Within HSE06, an O vacancy with added OH near the interface of nitrided SiO2 on the polar faces of 4H-SiC (nitrided SiO2/4H-SiC(0001) Si-face interface 1, 0.9 Å into the amorphous SiO2) (remark: one site in one model; one charge is only metastable; a lower structure may be missing; this method missed its lab check) is found to have an E(+1/0) − EV in terms of the 4H-SiC valence band edge of 3.23 eV.
Within PBEsol ΔSCF on r2SCAN+rVV10 geometries, a surface O atom (bonded to 3 La, and to Si of the adsorbate; 0.5 Å above the adsorbate-free surface's top heavy atom) beside reacted SiH2Cl2 (split into ClH2Si (on La and O) and Cl (on La)) on clean hexagonal La2O3(0001) (at a coverage of 0.83/nm²) (remark: its lab check passed, but had no case like this; the substrate's O line converged slowly; other products may be lower; a little less sure, as it converged slowly) is found to have an O 1s binding energy shift relative to the substrate peak of 2.15 eV.
The etch step *Ga + *OH + HCl(g) + H2O(g) → *Ga-Cl + H2O(g) + H2O(g) (HCl turning OH into H2O, with H2O as the proton's relay) on hydroxylated β-Ga2O3(010), with 5.8 terminal OH and 5.8 bridging OH per nm² (1.37 nm² cell) was studied in HSE06-D3(BJ)//r2SCAN+rVV10, where its calculated band gap of the thin slab before the reaction step, including surface states equals 4.62 eV, its vacuum-aligned HOMO level of the starting slab equals -7.80 eV, its slab LUMO energy vs. vacuum before the reaction step equals -3.18 eV, its calculated electronic gap of the thin product slab (surface states included, no gas-phase products present) equals 4.21 eV, its position of the slab's highest occupied electronic level after the step and loss of any gaseous product (vacuum level set to zero) equals -7.78 eV and its lowest unoccupied energy level of the slab relative to vacuum after the reaction step and removal of any gaseous product equals -3.57 eV.
Within ωB97M-V//ωB97X-D3(BJ), gaseous MnCp(CO)(NCMe) (name: (acetonitrile)(carbonyl)(cyclopentadienyl)manganese) (remark: a ground state's spin is unsure) is found to have a Mn 3d contribution to the hole orbital after ionisation without geometry relaxation of 71 %, a C 2p contribution to the hole orbital after ionisation without geometry relaxation of 17 %, an O 2p contribution to the hole orbital after ionisation without geometry relaxation of 10 % and a r_rms of the orbital vacated on vertical ionisation of 1.4 Å.